First-principles data

[PBE0] monoclinic CdHg5S6 (Pm, #6): calculated lowest direct band-gap energy E_dir = 1.205 eV
[WC] hexagonal WMo2N3 (P6_3/mmc, #194), under biaxial strain of -2.4% in the (0001) plane: density of states within about 0.4 eV of the Fermi energy = 0.465 states/eV per atom
[PBEsol] trigonal lanthanum oxyselenide (La2O2Se) (P-3m1, #164), uniaxial strain ∥ [0001]: +2%, transverse dimensions constant: orientationally averaged effective hole mass (harmonic average) = 0.906 m0, strain energy = 3.994 meV per atom, stress along the uniaxial loading direction (positive for tension) = 3.187 GPa
[r2SCAN+rVV10] rhombohedral Si2C3 (R3m, #160), pressure: 6 GPa: density of states within about 0.2 eV of the Fermi energy = 0.120 states/eV per atom
[PBE+D3(BJ)] In3NSb2 (Immm), at 1.5 GPa: unit-cell edge length a = 3.249 Å, b lattice parameter = 5.381 Å, c = 15.05 Å, crystal density = 7.598 g/cm³, average distance from each atom to its closest neighbor = 2.568 Å, minimum distance from In to its nearest neighbors = 2.284 Å
[PBEsol] monoclinic TaNbP2 (Pc, #7), under biaxial strain of -1.5% in the (001) plane: strain energy = 9.326 meV per atom, mean in-plane stress σ∥ (positive = tensile) = -6.429 GPa
[PET-OMat-S (machine-learned potential)] rhombohedral LiF2H (R-3m, #166), under biaxial strain of -1% in the (0001) plane: volume = 8.6 Å³ per atom
[PBEsol] orthorhombic Cd3PBi (Cmme, #67), pressure: 0.5 GPa: calculated VBM–CBM gap = 0.00 eV